Computed values

* amorphous In-Ga-Zn-O (In:Ga:Zn = 3:2:1), O atom (bonded to 2 In and 1 Ga; 2.63 Å from the defect) at an O vacancy with one H 6.8 Å away (charge +1; as H on metal; the missing O was bonded to 2 In, 1 Ga and 1 Zn; the metals nearest to the vacant site are Zn at 1.9 Å, In at 1.9 Å, Ga at 2.3 Å, In at 2.5 Å and In at 3.4 Å): DFT (r2SCAN) (remark: such values missed their lab check; a learned potential made the glass; includes a lasting rearrangement of the glass) C_Q(¹⁷O) 5.28 MHz, quadrupolar asymmetry 0.77
* amorphous In-Ga-Zn-O (In:Ga:Zn = 4:1:1), O atom (bonded to 2 In and 1 Ga; 2.97 Å from the defect) at interstitial H (charge +1; as a hydroxyl; nearest metals In at 2.7 Å, Zn at 2.7 Å, Zn at 2.8 Å, In at 2.8 Å and In at 2.9 Å): DFT (r2SCAN) (remark: not checked against measurements; a learned potential made the glass; without the cell's charged background, about 0.2 eV higher per unit of positive charge; with the core hole its sign may differ) initial-state oxygen 1s core-electron binding energy minus its mean value in the film without defects -0.24 eV, initial-state O 1s core-level shift (CLS) from the same atom's binding energy in the pristine structure 0.09 eV
* amorphous In-Ga-Zn-O (In:Ga:Zn = 1:3:2), O atom (bonded to 3 Ga and 1 Zn; 2.96 Å from the defect) at an O vacancy with one H 2.6 Å away (charge -1; as H on metal; the missing O was bonded to 1 Ga and 3 Zn; the metals nearest to the vacant site are Ga at 1.5 Å, Zn at 1.7 Å, Zn at 1.8 Å, Zn at 3.0 Å and Ga at 3.3 Å): HSE06 on r²SCAN geometries (remark: such values missed their lab check; a learned potential made the glass; metals trap two of the electrons, and in HSE06 such forms are almost never as stable as charge +1) C_Q(¹⁷O) 3.10 MHz
* SnCl₄ + SiCl₃ → SnCl₃ + SiCl₄ (abstraction, gas phase): ωB97X-D3(BJ) length of the reacting Sn–Cl bond in the first reactant 2.28 Å, Sn-Cl Mayer BO (reacting bond, reactant 1) 1.04, atomic charge of Sn in the first reactant from Hirshfeld population analysis 0.56 e
* [Ru(C₂H₄NO₂)(OH)₃(H₂O)] in aqueous solution, octahedral, triplet, ligand bound by 1 amine N and 1 carboxyl O; ligand, in any protonation state: glycinate: B3LYP-D4/C-PCM with no outer waters r(O–H) for the most positive H 0.973 Å, zero point energy EZP 359.0 kJ/mol, number of atoms coordinated to Ru 6
* bare Rh(111), surface Rh atom (bonded to 9 Rh, and to Mo of the adsorbate; 0.1 Å below the adsorbate-free surface's top heavy atom) beside intact adsorbed MoCl5, coverage 1.01 per nm²: r²SCAN on r²SCAN+rVV10 geometries (remark: includes a rearrangement of the slab) initial-state Bader charge of Rh (no core hole) -0.10 e, final-state Bader charge of Rh, including the core-hole charge -0.20 e
* F-terminated amorphous Al₂O₃ (7.2 F nm⁻²), F atom (bonded to 2 Al of the surface; F-surface Al 1.75 to 1.78 Å) of reacted F2 (split into 2 × F (on Al)), surface coverage 0.90 nm⁻²: r²SCAN ΔSCF on r²SCAN+rVV10 geometries (remark: its lab check passed, but had no case like this; one small patch, and a learned potential made the glass; the surface is metastable, as it has a lower form; other products may be lower) F 1s core ionization energy (relative to the vacuum level of the surface with no adsorbate, calibrated using one experimental peak) 695.09 eV
* hafnia (Pca2₁), (Si_Hf + N_O) complex, charge +3, at a 3-fold site of O, C1 symmetry, local vibrational mode: the 2nd highest of 2: PBEsol at r²SCAN's lattice (remark: its lab check passed, but had no case like this) harmonic frequency ω 820 cm-1
* Cl-covered Si(001)-2×1, band of the Ge-Si stretch of Si bonded to three Cl and Ge (mixed with the symmetric Si-Cl stretch of Cl bonded to Si; skeletal bend at Si bonded to three Cl and Ge; one mode per cell) at the reacting site after the step SiCl2(g) + Cl* → SiCl3* (at a surface Ge atom next to Si), 2.4 nm² cell: DFT (PBEsol) (remark: the product may have lower forms) average length of the stretching bonds 2.396 Å
* amorphous In-Zn mixed oxide with a molar In-to-Zn ratio of 2:1, O atom (neighbours Zn at 2.05 Å (which has 4 O), In at 2.14 Å (5 O), In at 2.23 Å (6 O), In at 2.25 Å (5 O)), quenched, defect-free, sample ID 2, 1 eV broadening applied, energy calibrant: measured ZnO peak: LAK with a full core hole on r²SCAN geometries (remark: such values missed their lab check; a learned potential made the glass) O K-edge onset energy (σ = 0.25 Mb) 531.71 eV, absorption-weighted mean photon energy ⟨E⟩ at the O K edge from 528 to 548 eV 537.89 eV, position of the only O K-edge absorption peak 533.9 eV
* gaseous Mn(OH)(Me-amd), name: (N,N'-dimethylacetamidinato)(hydroxo)manganese: binary-encounter-Bethe (BEB) theory on Hartree-Fock orbitals with an ωB97M-V threshold (remark: not checked against measurements; its ionization threshold is unsure) σ_ion (total, electron impact, 50 eV) 16.9 Å², σ_ion (total, electron impact, 70 eV) 18.4 Å², σ_ion (total, electron impact, 100 eV) 18.5 Å², σ_ion (total, electron impact, 200 eV) 15.4 Å², σ_ion (total, electron impact, 500 eV) 9.42 Å², σ_ion (total, electron impact, 1000 eV) 5.82 Å²
* reaction Ti(N(CH3)2)2Cl2* → Ti(N(CH3)2)Cl2* + N(CH3)2* on Al-terminated γ-TiAl(110) precovered with 3.7 CH3CH(CH2)CH3 per nm², simulation cell of 1.37 nm² in the surface plane: harmonic transition-state theory on optB88-vdW//rev-vdW-DF2 (remark: the same calculation in rev-vdW-DF2 missed its lab check on clean surfaces' barriers; the surface itself rearranges; the layer rearranges into a higher form than its reference, and a lower one may exist; may include a further rebuilding of the surface; may be too fast, as any rise to the separated fragments isn't counted) log10 of the forward rate coefficient in s⁻¹ at 200 °C -13.7, log10 of the forward rate coefficient in s⁻¹ at 300 °C -9.9, log10 of the forward rate coefficient in s⁻¹ at 400 °C -7.2, log10 of the reactive sticking coefficient at 300 °C, neglecting site blocking by the layer -21.3
* wet chemical oxidation of the Ge-Si bond in SiGe (cluster model GeH₂F-SiH₃) by HO₂⁻ in water, 3 extra explicit H2O, [etchant] = 1 M, multistep oxidation pathway: PBE0-D3(BJ)/SMD//B3LYP-D4 (remark: this method missed its lab check) G(first intermediate, adduct) − G(separated reactants) at 25 °C 19.1 kJ/mol, ΔG_INT2 vs. infinitely separated reactants, intact bond, 25 °C -1.6 kJ/mol, relative free energy of intermediate 3 with respect to the isolated reactants (bond broken and not replaced, at 25 °C) 5.4 kJ/mol, Gibbs energy of the fourth transition state relative to the separated reactants (Ge-O forms and O-O breaks, 25 °C) 33.9 kJ/mol, free energy of the product complex with respect to the isolated reactants at 25 °C -446.1 kJ/mol
* (10-14) surface of MnCl₂, reaction Mn* + Cl* + NH3(g) → Mn(NH2)* + HCl(g) at a top Mn atom (originally bonded to 5 Cl), lateral cell area of 1.58 nm²: r²SCAN+rVV10 (remark: not checked against measurements) ΔE_uptake of the ligand 0.98 eV
* a-SiO₂ terminated by OH at an areal density of 4.1 nm⁻², band of the Mo-Cl stretch of Cl bonded to Mo (mixed with the Mo-O stretch of OH bonded to Mo and Si; 2 modes per cell) at the reacting site before the step O-H* + O-MoCl4* → (O)2MoCl3* + HCl (earlier: MoCl5 binds at O-H and loses Cl as HCl), lateral cell size 1.5 nm²: r²SCAN+rVV10 (remark: one small patch, and a learned potential made the glass) average length of the stretching bonds 2.240 Å, longitudinal Cartesian force constant between the bonded atoms 14.6 eV/Å²
* the aqueous cleavage of the Ge-O bond of Ge(OH)3-OGe(OH)3 (a cluster model of GeO2) by water, 2 further explicit waters, in pure water, associative path: PBE0-D3(BJ)/SMD//B3LYP-D4 (remark: this method missed its lab check; the change with temperature is unreliable) base-10 logarithm of the per-bond Eyring rate (s⁻¹) in neat water at 80 °C 3.0, base-10 logarithm of the per-bond Eyring rate (s⁻¹) in neat water at 160 °C 2.8